Simulation summary

crystal	space group	system	functional	remark	result
layer of atomic H on the Si-terminated CoSi2(111) surface	-	H coverage of 10.1 atoms/nm²	BEEF-vdW on rescaled rev-vdW-DF2 geometries	the same calculation in rev-vdW-DF2 missed its lab check on pure metals; the thin clean slab is slightly more stable with its upper planes slid	mean adsorption energy per H atom (H taken from gaseous ½ H2, negative if exothermic) -0.15 eV
CF on an unpassivated Si(100) wafer surface, p(2×2) with buckled dimers	-	coverage 0.85 per nm², reacted: split into C (on Si) and F (on Si), 1 C-F bond opened	r²SCAN+rVV10	this method missed its lab check; other products may be lower	reactive adsorption energy from the gas (negative if exothermic) -5.87 eV
TiO₂ in the rutile structure with La on 1 of the Ti sites and H on 1 of the interstitial sites in 16 formula units	-	lowest-energy configuration found, relaxed to zero stress, space group P1, parent rutile axes with a ≤ b	DFT (LDA)	not checked against measurements; the rutile cell is partly reconstructed; the rutile cell can't hold a distortion that may lower it; the cell is polar, so this may be a frozen ferroelectric's response; undoped rutile TiO2 comes out much too soft; includes local shifts around the defects	ionic contribution to the polarization based on formal charges 10.0 μC cm⁻²
Al₂O₃/Al₀.₂₅Ga₀.₇₅N(0001) stack	-	Al atom (bonded to 3 N at 1.86 Å; 2.0 Å from the defect's centre; 6.0 Å into the Al0.25Ga0.75N from the interface at the Ga face (0001) of Al0.25Ga0.75N) at an N vacancy (charge +1; 6.1 Å into the Al0.25Ga0.75N from the interface at the N face (000-1) of Al0.25Ga0.75N) in a stack	r²SCAN ΔSCF on HSE06 geometries	atoms' shifts narrowly missed their lab check; one small model of the interface; the glass has partly ordered; the frozen core made Al's shifts 12% off in test molecules	Al 2p XPS peak shift towards higher binding energy from the mean peak position inside defect-free Al₀.₂₅Ga₀.₇₅N 0.75 eV
Si–N bond cleavage by F⁻ in the silicon nitride cluster model Si(NH₂)₃-NHSiH₃ in aqueous solution	-	1 M etchant, 3 more waters treated explicitly, associative channel	ωB97M-V/SMD//B3LYP-D4	this method missed its lab check	ΔG of the product complex vs. separated reactants (25 °C) 9.0 kJ mol⁻¹
amorphous InGaO_x (In/Ga = 2/1)	-	H atom (neighbours In at 1.88 Å (which has 4 O), In at 1.92 Å (4 O); nearest O at 2.64 and 2.70 Å) at interstitial H (charge -1; as H on metal; nearest metals In at 1.9 Å, In at 1.9 Å, In at 2.8 Å, In at 3.0 Å and In at 3.3 Å)	HSE06 on r²SCAN geometries	such values missed their lab check, which had only other elements; a learned potential made the glass; usually not the lowest form at this charge; includes a lasting rearrangement of the glass	nuclear quadrupole coupling constant C_Q of ²H 0.072 MHz; electric-field-gradient (EFG) asymmetry η 0.08
amorphous InGaZnO4 (cooled at 3 K/ps)	-	In atom (bonded to 5 O; to 6 O without the defect; 3.10 Å from the defect) at interstitial H (charge +1; as a hydroxyl; nearest metals Ga at 2.3 Å, Ga at 2.6 Å, In at 2.8 Å, In at 3.1 Å and In at 3.1 Å)	DFT-r2SCAN	such values missed their lab check, which had only other elements; a learned potential made the glass	C_Q (e²qQ/h) of ¹¹⁵In -218 MHz; electric-field-gradient (EFG) asymmetry η 0.46
neutral Cl atom interacting with a neutral Ag atom in vacuum	-	lowest-energy electronic solution found, vs. two non-interacting atoms	scalar-relativistic r²SCAN	not checked against measurements	E_int at R = 0.6 Å 839.2 eV; E_int at R = 0.7 Å 506.7 eV; E_int at R = 0.8 Å 299.1 eV; E_int at R = 0.9 Å 178.9 eV; E_int at R = 1 Å 110.1 eV; E_int at R = 1.1 Å 69.34 eV
Cl at the asymmetric 82° grain boundary (-1 3 -2)/(-1 0 1) in C54 TiSi2	-	lowest arrangement found, 4.97 solute atoms per nm², with a the shortest axis and c the longest	LAK + Landauer transport	the same calculation in r2SCAN missed its lab check on pure metals' clean boundaries; the solute changed the boundary's structure; a lower structure may exist	segregation-induced change in GB specific resistance 1.03 fΩ m²; area-normalized resistance 3.00 fΩ m²; R̄ (incident from (1̄ 3 2̄) grain) 65.4 %; R̄ (incident from (1̄ 0 1) grain) 66.2 %; areal Landauer conductance 0.2193 ×10¹⁵ S/m²
surface reaction SiF₃I_ads → SiF₃_ads + I_ads on CoSi(100), Co/Si termination	-	-	optB88-vdW//rev-vdW-DF2	not checked against measurements	ΔE_rxn (species adsorbed separately) -1.31 eV
gaseous ZnEt(NiPr2)	-	name: (diisopropylamido)(ethyl)zinc	ωB97M-V//ωB97X-D3(BJ)	-	cation relaxation energy (E_relaxed − E_neutral geometry) -0.24 eV
3C-SiC	F4̄3m	oxygen dopant on a carbon site, +2 charge state, excluding phonon scattering by free carriers	PBEsol (partly with r²SCAN force constants) + T-matrix and Boltzmann transport	the same calculation in r2SCAN missed its lab check on dopants that give free carriers; the defect's scattering is probably a little low; may not be converged in the phonon mesh	lattice thermal conductivity κL (300 K, 1e17 defects/cm³) 482 W/mK; lattice thermal conductivity at 300 K for a defect concentration of 1 × 10¹⁸ cm⁻³ 476 W/mK; lattice thermal conductivity at 300 K for a defect concentration of 1 × 10¹⁹ cm⁻³ 430 W/mK; lattice thermal conductivity κL (300 K, 1e20 defects/cm³) 280 W/mK; kL (300 K, defect conc. 1e21 cm⁻³) 134 W/mK